Task: estimate the LDA result for HfTi2VO8 [P2].
Answer: cell length a 5.338 Å, unit-cell edge length b 5.348 Å, c-axis lattice parameter 5.520 Å, ρ 5.450 g/cm3, mean nearest-neighbour distance 1.905 Å and conventional-cell β 118.8 °

Q: What does PBEsol give for TaNb2VO10 [Pm]?
A: The cell length a is 3.925 Å, the unit-cell edge length b is 3.772 Å, the c-axis lattice parameter is 12.65 Å, the ρ is 5.123 g/cm3, the mean nearest-neighbour distance is 1.827 Å and the conventional-cell β is 90.05 °.